With HSE06 + spin-orbit coupling, we obtain for free carriers (electrons) in RbCu2TaTe4 in Ama2, orthorhombic a Seebeck coefficient (1e+18 cm⁻³ doping, 900 K) of -755 uV/K, a Seebeck coefficient (1e+19 cm⁻³ doping, 900 K) of -557 uV/K, a Seebeck coefficient (1e+20 cm⁻³ doping, 900 K) of -359 uV/K and a Seebeck coefficient (1e+21 cm⁻³ doping, 900 K) of -163 uV/K.

Calculations on free carriers (electrons) in In2Te3 (indium sesquitelluride) in I4_1md, tetragonal with r2SCAN + spin-orbit coupling yield a Seebeck coefficient (1e+18 cm⁻³ doping, 900 K) of -665 uV/K, a Seebeck coefficient (1e+19 cm⁻³ doping, 900 K) of -468 uV/K, a Seebeck coefficient (1e+20 cm⁻³ doping, 900 K) of -274 uV/K and a Seebeck coefficient (1e+21 cm⁻³ doping, 900 K) of -98 uV/K.

With r2SCAN + spin-orbit coupling, we obtain for valence-band holes in HgGeSe in Pmn2_1, orthorhombic (remark: The undoped crystal's own electrons and holes change the coefficient by 10 μV/K or more up to 10¹⁹ per cm³ at 600 K and up to 10²⁰ at 900 K, and the second set's often at heavier doping and lower temperature too. Those values, of which some even have their sign reversed, hang on the gap, and on giving electrons and holes the same relaxation time. r2SCAN usually makes a gap too narrow. HSE06 gives these bands a gap of 0.45 eV) a Seebeck coefficient (1e+18 cm⁻³ doping, 900 K) of -91 uV/K, a Seebeck coefficient (1e+19 cm⁻³ doping, 900 K) of 48 uV/K, a Seebeck coefficient (1e+20 cm⁻³ doping, 900 K) of 273 uV/K and a Seebeck coefficient (1e+21 cm⁻³ doping, 900 K) of 123 uV/K.

With HSE06 + spin-orbit coupling, we obtain for free carriers (electrons) in LiBaAlF6 in P2_1/c, monoclinic a Seebeck coefficient (1e+18 cm⁻³ doping, 900 K) of -563 uV/K, a Seebeck coefficient (1e+19 cm⁻³ doping, 900 K) of -366 uV/K and a Seebeck coefficient (1e+20 cm⁻³ doping, 900 K) of -180 uV/K.

With r2SCAN + spin-orbit coupling, we obtain for valence-band holes in Sr4BiAsO in I4mm, tetragonal a Seebeck coefficient (1e+18 cm⁻³ doping, 900 K) of 566 uV/K, a Seebeck coefficient (1e+19 cm⁻³ doping, 900 K) of 377 uV/K, a Seebeck coefficient (1e+20 cm⁻³ doping, 900 K) of 189 uV/K and a Seebeck coefficient (1e+21 cm⁻³ doping, 900 K) of 73 uV/K.

Calculations on free carriers (electrons) in Cu2In2Se3S in C2, monoclinic with HSE06 + spin-orbit coupling yield a Seebeck coefficient (1e+18 cm⁻³ doping, 900 K) of -351 uV/K, a Seebeck coefficient (1e+19 cm⁻³ doping, 900 K) of -177 uV/K and a Seebeck coefficient (1e+20 cm⁻³ doping, 900 K) of -65 uV/K.

Calculations on free carriers (electrons) in layered antiperovskite Li7O2Br3 with HSE06 + spin-orbit coupling yield a Seebeck coefficient (1e+18 cm⁻³ doping, 900 K) of -557 uV/K, a Seebeck coefficient (1e+19 cm⁻³ doping, 900 K) of -361 uV/K, a Seebeck coefficient (1e+20 cm⁻³ doping, 900 K) of -190 uV/K and a Seebeck coefficient (1e+21 cm⁻³ doping, 900 K) of -110 uV/K.

With r2SCAN + spin-orbit coupling, we obtain for electrons in Y3CuSiS7 in P63 a Seebeck coefficient (1e+18 cm⁻³ doping, 900 K) of -644 uV/K, a Seebeck coefficient (1e+19 cm⁻³ doping, 900 K) of -446 uV/K, a Seebeck coefficient (1e+20 cm⁻³ doping, 900 K) of -249 uV/K and a Seebeck coefficient (1e+21 cm⁻³ doping, 900 K) of -61 uV/K.

Calculations on valence-band holes in Cu2MgSiTe4 in I-42m, tetragonal with r2SCAN + spin-orbit coupling (remark: The undoped crystal's own electrons and holes change the coefficient by 10 μV/K or more up to 10¹⁸ per cm³ at 900 K, and the second set's often at heavier doping and lower temperature too. Those values hang on the gap, and on giving electrons and holes the same relaxation time. r2SCAN usually makes a gap too narrow. HSE06 gives these bands a gap of 1.37 eV) yield a Seebeck coefficient (1e+18 cm⁻³ doping, 900 K) of 485 uV/K, a Seebeck coefficient (1e+19 cm⁻³ doping, 900 K) of 433 uV/K, a Seebeck coefficient (1e+20 cm⁻³ doping, 900 K) of 248 uV/K and a Seebeck coefficient (1e+21 cm⁻³ doping, 900 K) of 113 uV/K.

Calculations on holes in CaZnAsF in P4/nmm with HSE06 + spin-orbit coupling yield a Seebeck coefficient (1e+18 cm⁻³ doping, 900 K) of 728 uV/K, a Seebeck coefficient (1e+19 cm⁻³ doping, 900 K) of 529 uV/K, a Seebeck coefficient (1e+20 cm⁻³ doping, 900 K) of 332 uV/K and a Seebeck coefficient (1e+21 cm⁻³ doping, 900 K) of 137 uV/K.

With r2SCAN + spin-orbit coupling, we obtain for holes in PtN2S2 in C2/m a Seebeck coefficient (1e+18 cm⁻³ doping, 900 K) of 866 uV/K, a Seebeck coefficient (1e+19 cm⁻³ doping, 900 K) of 668 uV/K, a Seebeck coefficient (1e+20 cm⁻³ doping, 900 K) of 470 uV/K and a Seebeck coefficient (1e+21 cm⁻³ doping, 900 K) of 270 uV/K.

With r2SCAN + spin-orbit coupling, we obtain for valence-band holes in PbTa2V2O11 in R-3m, rhombohedral a Seebeck coefficient (1e+18 cm⁻³ doping, 900 K) of 822 uV/K, a Seebeck coefficient (1e+19 cm⁻³ doping, 900 K) of 623 uV/K, a Seebeck coefficient (1e+20 cm⁻³ doping, 900 K) of 426 uV/K and a Seebeck coefficient (1e+21 cm⁻³ doping, 900 K) of 234 uV/K.

With HSE06 + spin-orbit coupling, we obtain for valence-band holes in Sr2Pt3O8 in C2/m, monoclinic a Seebeck coefficient (1e+18 cm⁻³ doping, 900 K) of 777 uV/K, a Seebeck coefficient (1e+19 cm⁻³ doping, 900 K) of 578 uV/K, a Seebeck coefficient (1e+20 cm⁻³ doping, 900 K) of 380 uV/K and a Seebeck coefficient (1e+21 cm⁻³ doping, 900 K) of 182 uV/K.

With HSE06 + spin-orbit coupling, we obtain for valence-band holes in Ge2TeS2 in Cc, monoclinic a Seebeck coefficient (1e+18 cm⁻³ doping, 900 K) of 703 uV/K, a Seebeck coefficient (1e+19 cm⁻³ doping, 900 K) of 505 uV/K, a Seebeck coefficient (1e+20 cm⁻³ doping, 900 K) of 310 uV/K and a Seebeck coefficient (1e+21 cm⁻³ doping, 900 K) of 132 uV/K.

With HSE06 + spin-orbit coupling, we obtain for valence-band holes in Ga(IO3)3 (gallium(III) iodate) in P6_3, hexagonal (remark: The holes are so heavy that they may hop rather than move in bands, which the calculation assumes) a Seebeck coefficient (1e+18 cm⁻³ doping, 900 K) of 861 uV/K, a Seebeck coefficient (1e+19 cm⁻³ doping, 900 K) of 663 uV/K, a Seebeck coefficient (1e+20 cm⁻³ doping, 900 K) of 464 uV/K and a Seebeck coefficient (1e+21 cm⁻³ doping, 900 K) of 268 uV/K.

With r2SCAN + spin-orbit coupling, we obtain for free carriers (electrons) in Ba3TeS2 in P-3m1, trigonal a Seebeck coefficient (1e+18 cm⁻³ doping, 900 K) of -642 uV/K, a Seebeck coefficient (1e+19 cm⁻³ doping, 900 K) of -444 uV/K, a Seebeck coefficient (1e+20 cm⁻³ doping, 900 K) of -250 uV/K and a Seebeck coefficient (1e+21 cm⁻³ doping, 900 K) of -85 uV/K.

With r2SCAN + spin-orbit coupling, we obtain for electrons in Mg3SeS2 in Cc a Seebeck coefficient (1e+18 cm⁻³ doping, 900 K) of -498 uV/K, a Seebeck coefficient (1e+19 cm⁻³ doping, 900 K) of -307 uV/K and a Seebeck coefficient (1e+20 cm⁻³ doping, 900 K) of -169 uV/K.

Calculations on electrons in YBiSe3 in P21/m with HSE06 + spin-orbit coupling yield a Seebeck coefficient (1e+18 cm⁻³ doping, 900 K) of -563 uV/K, a Seebeck coefficient (1e+19 cm⁻³ doping, 900 K) of -386 uV/K, a Seebeck coefficient (1e+20 cm⁻³ doping, 900 K) of -201 uV/K and a Seebeck coefficient (1e+21 cm⁻³ doping, 900 K) of -54 uV/K.

Calculations on free carriers (electrons) in alpha-zirconium(II) iodide in P2_1/m, monoclinic with HSE06 + spin-orbit coupling yield a Seebeck coefficient (1e+18 cm⁻³ doping, 900 K) of -95 uV/K, a Seebeck coefficient (1e+19 cm⁻³ doping, 900 K) of -293 uV/K, a Seebeck coefficient (1e+20 cm⁻³ doping, 900 K) of -342 uV/K and a Seebeck coefficient (1e+21 cm⁻³ doping, 900 K) of -149 uV/K.

With r2SCAN + spin-orbit coupling, we obtain for free carriers (electrons) in Mg3Sn2O7 in Cmc2_1, orthorhombic a Seebeck coefficient (1e+18 cm⁻³ doping, 900 K) of -495 uV/K, a Seebeck coefficient (1e+19 cm⁻³ doping, 900 K) of -299 uV/K and a Seebeck coefficient (1e+20 cm⁻³ doping, 900 K) of -126 uV/K.

With HSE06 + spin-orbit coupling, we obtain for free carriers (electrons) in Ba3Ti2O7 in I4/mmm, tetragonal a Seebeck coefficient (1e+18 cm⁻³ doping, 900 K) of -647 uV/K, a Seebeck coefficient (1e+19 cm⁻³ doping, 900 K) of -449 uV/K, a Seebeck coefficient (1e+20 cm⁻³ doping, 900 K) of -253 uV/K and a Seebeck coefficient (1e+21 cm⁻³ doping, 900 K) of -76 uV/K.

Calculations on valence-band holes in PdIn6Ga2O8 in Fm-3m, cubic with r2SCAN + spin-orbit coupling (remark: The undoped crystal's own electrons and holes change the coefficient by 10 μV/K or more up to 10¹⁸ per cm³ at 900 K, and the second set's often at heavier doping and lower temperature too. Those values hang on the gap, and on giving electrons and holes the same relaxation time. r2SCAN usually makes a gap too narrow. HSE06 gives these bands a gap of 1.86 eV; The holes are so heavy that they may hop rather than move in bands, which the calculation assumes) yield a Seebeck coefficient (1e+18 cm⁻³ doping, 900 K) of 679 uV/K, a Seebeck coefficient (1e+19 cm⁻³ doping, 900 K) of 691 uV/K, a Seebeck coefficient (1e+20 cm⁻³ doping, 900 K) of 495 uV/K and a Seebeck coefficient (1e+21 cm⁻³ doping, 900 K) of 294 uV/K.

Calculations on electrons in ZnSnAsP in R3m with r2SCAN + spin-orbit coupling (remark: The undoped crystal's own electrons and holes change the coefficient by 10 μV/K or more up to 10¹⁸ per cm³ at 600 K and up to 10¹⁹ at 900 K, and the second set's often at heavier doping and lower temperature too. Those values hang on the gap, and on giving electrons and holes the same relaxation time. r2SCAN usually makes a gap too narrow. HSE06 gives these bands a gap of 0.57 eV) yield a Seebeck coefficient (1e+18 cm⁻³ doping, 900 K) of -149 uV/K, a Seebeck coefficient (1e+19 cm⁻³ doping, 900 K) of -237 uV/K and a Seebeck coefficient (1e+20 cm⁻³ doping, 900 K) of -186 uV/K.

With HSE06 + spin-orbit coupling, we obtain for free carriers (electrons) in LiSrTa2O6(OH) in Ama2, orthorhombic a Seebeck coefficient (1e+18 cm⁻³ doping, 900 K) of -576 uV/K, a Seebeck coefficient (1e+19 cm⁻³ doping, 900 K) of -378 uV/K and a Seebeck coefficient (1e+20 cm⁻³ doping, 900 K) of -183 uV/K.

With HSE06 + spin-orbit coupling, we obtain for free carriers (electrons) in CdTe (cadmium(II) telluride) a Seebeck coefficient (1e+18 cm⁻³ doping, 900 K) of -348 uV/K and a Seebeck coefficient (1e+19 cm⁻³ doping, 900 K) of -168 uV/K.

With r2SCAN + spin-orbit coupling, we obtain for valence-band holes in Ba2TeSe in R-3m, rhombohedral a Seebeck coefficient (1e+18 cm⁻³ doping, 900 K) of 670 uV/K, a Seebeck coefficient (1e+19 cm⁻³ doping, 900 K) of 473 uV/K, a Seebeck coefficient (1e+20 cm⁻³ doping, 900 K) of 286 uV/K and a Seebeck coefficient (1e+21 cm⁻³ doping, 900 K) of 136 uV/K.

With r2SCAN + spin-orbit coupling, we obtain for free carriers (electrons) in La3TaO7 in P-1, triclinic a Seebeck coefficient (1e+18 cm⁻³ doping, 900 K) of -739 uV/K, a Seebeck coefficient (1e+19 cm⁻³ doping, 900 K) of -540 uV/K, a Seebeck coefficient (1e+20 cm⁻³ doping, 900 K) of -342 uV/K and a Seebeck coefficient (1e+21 cm⁻³ doping, 900 K) of -144 uV/K.

Calculations on free carriers (electrons) in MgAl2Se4 in R-3m, rhombohedral with HSE06 + spin-orbit coupling yield a Seebeck coefficient (1e+18 cm⁻³ doping, 900 K) of -517 uV/K, a Seebeck coefficient (1e+19 cm⁻³ doping, 900 K) of -332 uV/K, a Seebeck coefficient (1e+20 cm⁻³ doping, 900 K) of -216 uV/K and a Seebeck coefficient (1e+21 cm⁻³ doping, 900 K) of -126 uV/K.

With HSE06 + spin-orbit coupling, we obtain for free carriers (electrons) in RbCd(CO3)F in P-6c2, hexagonal a Seebeck coefficient (1e+18 cm⁻³ doping, 900 K) of -562 uV/K, a Seebeck coefficient (1e+19 cm⁻³ doping, 900 K) of -365 uV/K and a Seebeck coefficient (1e+20 cm⁻³ doping, 900 K) of -180 uV/K.

Calculations on electrons in LuY7O12 in I212121 with r2SCAN + spin-orbit coupling yield a Seebeck coefficient (1e+18 cm⁻³ doping, 900 K) of -563 uV/K, a Seebeck coefficient (1e+19 cm⁻³ doping, 900 K) of -366 uV/K, a Seebeck coefficient (1e+20 cm⁻³ doping, 900 K) of -181 uV/K and a Seebeck coefficient (1e+21 cm⁻³ doping, 900 K) of -50 uV/K.

Calculations on electrons in Ba3WO6 in C2/m with HSE06 + spin-orbit coupling yield a Seebeck coefficient (1e+18 cm⁻³ doping, 900 K) of -675 uV/K, a Seebeck coefficient (1e+19 cm⁻³ doping, 900 K) of -478 uV/K, a Seebeck coefficient (1e+20 cm⁻³ doping, 900 K) of -288 uV/K and a Seebeck coefficient (1e+21 cm⁻³ doping, 900 K) of -131 uV/K.

Calculations on holes in AgZnGaS3 in Cm with r2SCAN + spin-orbit coupling yield a Seebeck coefficient (1e+18 cm⁻³ doping, 900 K) of 705 uV/K, a Seebeck coefficient (1e+19 cm⁻³ doping, 900 K) of 511 uV/K, a Seebeck coefficient (1e+20 cm⁻³ doping, 900 K) of 313 uV/K and a Seebeck coefficient (1e+21 cm⁻³ doping, 900 K) of 121 uV/K.